{"formula": "monoclinic HfO2", "sg": "P21/c", "case": "Lu on Hf's site next to a vacancy of O, charge 0, spin 1/2, on the O site with 3 Hf at a mean 2.08 Å, about C1 symmetry, nucleus: Lu with 6 O at 2.13 to 2.27 Å, part of the defect, 4.05 Å from the atom with the most spin", "xc": "HSE06 hybrid DFT", "remark": "the isotropic part lacks core polarization", "isotropic ¹⁷⁵Lu hyperfine coupling a [MHz]": 288, "anisotropic ¹⁷⁵Lu hyperfine constant b (A∥ = a + 2b) [MHz]": 23.9}